| Crystal | Case | Method | Remark | Activation energy E$_{a}$ with respect to the adsorbed reactant state [eV] |
|---|---|---|---|---|
| α-quartz SiO$_{2}$ (10$\bar{1}$0) slab, vicinal silanol coverage 7.6 nm⁻² | etch step (*O)3Si(OH) + HF(g) + NH3(g) → (*O)2SiF(OH) + *OH + NH3(g) (HF breaking the Si-O back bond, with NH3 as the proton's relay), simulation cell of 1.31 nm² | rev-vdW-DF2//r²SCAN+rVV10 | r2SCAN+rVV10 missed its lab check on barriers; a higher saddle may lie on the way; a proton is already shared or passed in the adsorbed state | 1.89 |